Simulation summary

When adsorbed SiClI on the Mo–Si-terminated t-MoSi2(110) surface (t = tetragonal) is calculated with RPBE//rev-vdW-DF2 (remark: the same calculation in rev-vdW-DF2 missed its lab check; some starts fell apart, so it may be short-lived), the formation energy with HCl(g), SiH4(g), HI(g) and H2(g) as reference species is -1.93 eV. When self-trapped holes (a peroxide at charge +2) in amorphous In-Ga-Zn oxide (In:Ga:Zn = 5:1:3) (on atoms within a few Å of an O site at the top of the valence band, originally bonded to Zn at 1.89 Å, In at 2.07 Å, In at 2.24 Å, In at 2.24 Å, Fermi level at the conduction band minimum, against the perfect film) is calculated with HISS (remark: a learned potential made the glass; not checked against measurements, and a related check on crystals missed; one site in one model), the E^f (q = +2) is 3.32 eV. We ran optB88-vdW//rev-vdW-DF2 on Ir(acac)(CO) adsorbed on Si-terminated IrSi(011) (axes b < a < c) (acac: acetylacetonate) (remark: the same calculation in rev-vdW-DF2 missed its lab check) and found that its formation energy taking Ir(s), CH4(g), H2O(g) and H2(g) as the reference states is 4.61 eV. We ran HISS on F on O's site in amorphous In-Ga-Zn oxide (In:Ga:Zn = 2:3:1) (at an O site originally bonded to Ga at 1.84 Å, Ga at 1.85 Å, In at 2.16 Å, Fermi level at the conduction band minimum, against ½F2 and ½O2) (remark: a learned potential made the glass; not checked against measurements; one site in one model; the ion has left its site, so it's more like an interstitial near a neutral vacancy) and found that its E^f (q = -1) is 0.91 eV. When N(ads) as an atomic adsorbate on Al-terminated Al3Ti(110) is calculated with optB88-vdW//rev-vdW-DF2 (remark: the same calculation in rev-vdW-DF2 missed its lab check), the formation energy relative to NH3(g) and H2(g) is -0.69 eV. When oxygen vacancy near the a-HfO2/a-InGaZnO4 interface (with the Fermi level at the a-InGaZnO4 VBM and O2 molecules as reference state, 0.7 Å into a-HfO2 from interface 2, bonds to 2 hafnium and 1 zinc) is calculated with HISS (remark: one site in one model; a lower structure may be missing; not checked against measurements), the defect formation energy E_f for q = +2 is -3.35 eV. We ran rev-vdW-DF2 on CH3CH2O adsorbed on Mo(110) precovered with 2.7 CH2CHCH2 per nm² (1.12 nm² cell) (remark: this method missed its lab check on clean surfaces) and found that its formation energy (gas-phase references: CH4, H2O, H2) is 0.11 eV and its shift in adsorption energy vs. the clean surface (positive if weaker) is 0.26 eV. We ran r²SCAN+rVV10//rev-vdW-DF2 on adsorbed CH3CH(CH3)NC(CH3)N on Al-terminated θ-CuAl2(001) (remark: the same calculation in rev-vdW-DF2 missed its lab check) and found that its formation energy (gas-phase references: CH4, NH3, H2) is 2.95 eV. When interstitial F in amorphous In-Ga-O with an In/Ga atomic ratio of 1/5 (site occupied as fluoride at defect charge -1, F bound 1.95 Å from Ga and 2.28 Å from In, electron chemical potential at the CBM, ½F2 reference state) is calculated with r²SCAN (remark: a learned potential made the glass; not checked against measurements; one site in one model), the E^f (q = -1) is -3.63 eV. When atomic oxygen adsorbed on rhodium (111) with CO preadsorbed at 9.9 per nm² (1.01 nm² surface supercell) is calculated with optB88-vdW//rev-vdW-DF2 (remark: the same calculation in rev-vdW-DF2 missed its lab check on clean surfaces), the formation energy relative to H2O(g) and H2(g) is 0.69 eV and the shift in adsorption energy vs. the clean surface (positive if weaker) is 0.53 eV. When CH3CH(CH2)NCHCNC adsorbed on Ni-terminated δ-Ni2Si(100) (axes b < a < c) is calculated with RPBE//rev-vdW-DF2 (remark: the same calculation in rev-vdW-DF2 missed its lab check), the formation energy (gas-phase references: CH4, NH3, H2) is 10.26 eV. When fluorine incorporated in place of oxygen in an amorphous oxide of In, Ga and Zn in the atomic ratio 1:3:2 (where the host O had bonds of 1.89 Å to Ga and 1.99, 1.99 and 2.00 Å to Zn, Fermi level at the bottom of the conduction band, with respect to 1/2 F2 and 1/2 O2) is calculated with DD-PBE0 (remark: a learned potential made the glass; not checked against measurements; one site in one model; the ion has left its site, so it's more like an interstitial near a neutral vacancy; includes a lasting rearrangement of the glass), the E^f (q = -1) is 0.32 eV. We ran DD-PBE0 on O-site N in amorphous In-Ga mixed oxide ([In]:[Ga] = 1:2) (at an O site with original bond lengths of 1.84 and 1.88 Å (Ga–O) and 2.17 Å (In–O), E_F at the CBM, relative to ½N2 and ½O2) (remark: a learned potential made the glass; not checked against measurements, and a related check on crystals missed; one site in one model; includes a lasting rearrangement of the glass) and found that its E^f (q = +1) is 5.95 eV. We ran r²SCAN+rVV10//rev-vdW-DF2 on Ru(cod) adsorbed on Ru(0001) (cod: 1,5-cyclooctadiene) (remark: the same calculation in rev-vdW-DF2 missed its lab check) and found that its formation energy relative to Ru(s), CH4(g) and H2(g) is 8.00 eV. We ran HISS on an interstitial N2 molecule in amorphous In-Ga-Zn oxide (In:Ga:Zn = 1:1:2) (at a site beside a void where it rests at charge 0 as an N2 molecule, with N bonded to no metal, and N bonded to In at 2.57 Å, Fermi level at the conduction band minimum, against N2 gas) (remark: a learned potential made the glass; not checked against measurements; without dispersion; one site in one model) and found that its E^f (q = 0) is 1.21 eV. We ran rev-vdW-DF2 on SiCl2CH3 adsorbed on the ScSi (010) face terminated by scandium and silicon (c axis shortest, b axis longest) (remark: this method missed its lab check; the program warned about an electronic state; some starts fell apart, so it may be short-lived) and found that its formation energy with CH4(g), SiH4(g), HCl(g) and H2(g) as reference species is -3.45 eV.